First-principles data

* Pb5SSe4 in I4/mmm, (1 1 0) slab, film 9.1 angstroms in thickness: PBEsol ionization potential 4.44 eV